{"formula": "rearranged form of bare monoclinic HfO2(001), then modified (O replaced by 2 F: 5.7 per nm²)", "case": "recoil ejection of HfF4 from the surface, kick along the outward normal to the group HfF4 as a whole with ligands that it shared with its neighbours, which has 3 Hf-O and 3 F-Hf bonds to the surface and whose Hf lies 1.69 Å below the highest atom, 1.06 nm² cell at 0 K, one trajectory after a recoil of 11.91 eV", "xc": "r²SCAN molecular dynamics", "remark": "may be off, as the trajectory didn't conserve energy well", "upward displacement of the HfF4 after 209.25 fs [Å]": 3.51}